Calculated properties

[r²SCAN] Nd₅Se₇ (No. 12): optical transmission window width above the lowest-energy plasmon = 0.21 eV, width of the photon-energy interval showing hyperbolic behaviour = 0.63 eV, chroma = 10, perceptual lightness L* = 53, color coordinate a* = 0.00, b* color value (+ yellow, − blue) = -10
[r²SCAN] LiSc3O4 (I4/mmm): optical transmission window width above the lowest-energy plasmon = 3.33 eV, width of the photon-energy interval showing hyperbolic behaviour = 0.27 eV, chroma = 14, perceptual lightness L* = 91, color coordinate a* = -5, b* color value (+ yellow, − blue) = 13
[r²SCAN+rVV10] ScHf₂N₃ (No. 12): optical transmission window width above the lowest-energy plasmon = 0.18 eV, width of the photon-energy interval showing hyperbolic behaviour = 0.00 eV, chroma = 32, perceptual lightness L* = 96, color coordinate a* = -11, b* color value (+ yellow, − blue) = 30
[r²SCAN] perovskite SrRhO₃ (No. 62): optical transmission window width above the lowest-energy plasmon = 0.00 eV, width of the photon-energy interval showing hyperbolic behaviour = 0.00 eV, chroma = 9, perceptual lightness L* = 71, color coordinate a* = 1, b* color value (+ yellow, − blue) = 9
[r²SCAN+rVV10] Ca₅Au₂ (No. 15): optical transmission window width above the lowest-energy plasmon = 0.00 eV, width of the photon-energy interval showing hyperbolic behaviour = 0.00 eV, chroma = 2, perceptual lightness L* = 85, color coordinate a* = -2, b* color value (+ yellow, − blue) = 1
[r²SCAN] Sr₃CrSe₅ (No. 193): optical transmission window width above the lowest-energy plasmon = 0.00 eV, width of the photon-energy interval showing hyperbolic behaviour = 1.15 eV, chroma = 5, perceptual lightness L* = 57, color coordinate a* = -4, b* color value (+ yellow, − blue) = 3
[r²SCAN] Ta₂NbWS₈ (No. 44): optical transmission window width above the lowest-energy plasmon = 0.82 eV, width of the photon-energy interval showing hyperbolic behaviour = 0.21 eV, chroma = 7, perceptual lightness L* = 61, color coordinate a* = -2, b* color value (+ yellow, − blue) = -7
[r²SCAN] NbS (P-6m2): optical transmission window width above the lowest-energy plasmon = 0.00 eV, width of the photon-energy interval showing hyperbolic behaviour = 0.00 eV, chroma = 10, perceptual lightness L* = 69, color coordinate a* = -5, b* color value (+ yellow, − blue) = -9
[r²SCAN] terbium monosulfide (TbS) (No. 225): optical transmission window width above the lowest-energy plasmon = 0.00 eV, width of the photon-energy interval showing hyperbolic behaviour = 0.00 eV, chroma = 27, perceptual lightness L* = 92, color coordinate a* = -5, b* color value (+ yellow, − blue) = 27
[r²SCAN] BaScO3 (Pm-3m): optical transmission window width above the lowest-energy plasmon = 0.09 eV, width of the photon-energy interval showing hyperbolic behaviour = 0.00 eV, chroma = 27, perceptual lightness L* = 25, color coordinate a* = 26, b* color value (+ yellow, − blue) = 7
[r²SCAN] HgSbP (No. 160): optical transmission window width above the lowest-energy plasmon = 0.60 eV, width of the photon-energy interval showing hyperbolic behaviour = 0.00 eV, chroma = 4, perceptual lightness L* = 75, color coordinate a* = -3, b* color value (+ yellow, − blue) = -2